{"formula": "free-standing (100) slab of antipolar orthorhombic (Pbca) ZrO₂ with 6 cation layers", "case": "indexed on a 10.1 × 5.3 × 5.1 Å cell, at +1.5% biaxial strain, bare", "xc": "r²SCAN+rVV10", "remark": "not checked against measurements", "specific surface energy (mean of both faces, relative to the equally strained crystal) [J/m^2]": 2.02, "energy difference ΔE relative to the undeformed monoclinic (P21/c) bulk crystal [meV per cation]": 619.6, "energy of the equally strained parent crystal relative to the unstrained bulk monoclinic (P21/c) phase [meV per cation]": 40.0, "magnitude of the vacuum potential step across the slab [eV]": 0.00}
{"formula": "free-standing (1̄01) slab of monoclinic (P21/c) HfO₂ with 5 cation layers", "case": "bare", "xc": "HSE06 on r²SCAN+rVV10 geometries", "remark": "not checked against measurements", "specific surface energy (mean of both faces) [J/m^2]": 1.46, "energy measured from that of the bulk P21/c monoclinic structure [meV per cation]": 634.0, "magnitude of the vacuum potential step across the slab [eV]": 0.00}
{"formula": "freestanding (100)-oriented Hf₀.₅Zr₀.₅O₂ thin film 2 cation layers thick, cut from the ferroelectric orthorhombic Pca2_1 phase", "case": "polar axis c, Hf and Zr in alternate planes, with 2 H2O taken up on each face per 26 Å² cell", "xc": "r²SCAN on r²SCAN+rVV10 geometries", "remark": "the same calculation in r2SCAN+rVV10 missed its lab check", "specific surface energy (mean of both faces, relative to the crystal and free H2O at 0 K) [J/m^2]": -0.12}